Calculated properties

clean Ge(100)-p(2×2) buckled-dimer surface after addition of 0.8 HF per nm², recoil ejection of H from the surface, H recoil perpendicular to and away from the surface, site 0.14 Å below the outermost atom, 1 H–Ge surface bond, cell area 1.28 nm², 0 K; r²SCAN molecular dynamics (remark: not checked against measurements); residual outward Ek of escaped H (est., E_recoil = 3.259 eV): 0.08 eV; residual outward Ek of escaped H (est., E_recoil = 4.679 eV): 1.52 eV
GaAs(100)-(2×2), ending in As dimers with one H each, recoil ejection of H from the surface, outward normal impulse on an outermost hydrogen atom bound to 1 surface arsenic atom, 1.28 nm² simulation cell at 0 K; r²SCAN molecular dynamics (remark: not checked against measurements); residual outward Ek of escaped H (est., E_recoil = 3.245 eV): 0.08 eV; residual outward Ek of escaped H (est., E_recoil = 4.66 eV): 1.52 eV